Computed values

We ran rev-vdW-DF2 on the band of the Hf-O stretch of OH bonded to Hf (mixed with the motion of the slab's own bonds; the higher in wavenumber of 2 such; one mode per cell) at the reacting site before the step O-Hf(C5H5)(OH)2* + H2O → O-Hf(OH)3* + CpH (earlier: HfCp(NMe2)3 binds at O-H and loses NMe2 as HNMe2, then H2O replaces the grafted group's NMe2 with OH, releasing HNMe2 (twice)) on Q³ α-cristobalite SiO2(101) surface (4.9 SiOH nm⁻²) (simulation cell of 1.6 nm²) (remark: not checked against measurements; less sure, as it couples to atoms that were held) and found that its surface-normal component of the infrared intensity per cell is 4.3 km/mol. We ran rev-vdW-DF2 on the band of the bend of NH bonded to two Si (the lower in wavenumber of 2 such; one mode per cell) at the reacting site before the step N-H* + Hf(NMe2)4 → N-Hf(NMe2)3* + HNMe2 on (0001)-oriented β-Si3N4 with 6.0 NH2 and 6.0 NH surface species per nm² (simulation cell of 1.5 nm²) (remark: not checked against measurements) and found that its surface-normal component of the infrared intensity per cell is 0.1 km/mol. We ran r2SCAN+rVV10 on the band of the Si-H stretch of SiH bonded to B, C and two Si (one mode per cell) at the reacting site after the step BH3(g) → BH2* + H* (at the two atoms of one dimer (bare Si and bare C)) on clean Si(001)-2×1 (2.4 nm² cell) (remark: not checked against measurements; the product may have lower forms) and found that its surface-normal component of the infrared intensity per cell is 12 km/mol.